formula	case	method	workfunction [eV]
C14 Laves phase Mg<sub>2</sub>Ba	(10-10)-oriented surface, 17.0 Å film	HSE06	2.34